Calculated properties

K3NaRu2O8 (C2/c) by r2SCAN shifted to the HSE06 gap → refractive index at 589 nm for light polarized almost perpendicular to the bc plane 1.99, refractive index for 589 nm light polarised parallel to the b-axis 2.00, RI at 589 nm (7° from the c axis) 2.03
Y6TeSe3S2 (C2/m) by r²SCAN → Y 4d electron count per atom (filled states) 2.2, Te 5s electron count per atom (filled states) 1.6, occupied Te 5s band center relative to the Fermi level -13.10 eV, Te 5p electron count per atom (filled states) 4.5, occupied Te 5p band center relative to the Fermi level -4.67 eV, Se 4p electron count per atom (filled states) 4.6
La2Pd4Al5 (Fmmm) by r²SCAN → volume-normalized absorption cross section of a small nanosphere in water (400–700 nm) 20 μm²/μm³, volume-normalized absorption cross section of a small nanosphere in water (700–1350 nm) 6.8 μm²/μm³
Sr3Ga2Sb4 (C2/c) by r2SCAN+rVV10 → effective mass of electrons 0.41 m₀